DFT-HSE06 gives Ag1 Li2 Sb1 (Amm2, No. 38) (remark: doubtful: it includes the strain energy of another functional's geometry) an enthalpy of formation of -0.2 eV per atom.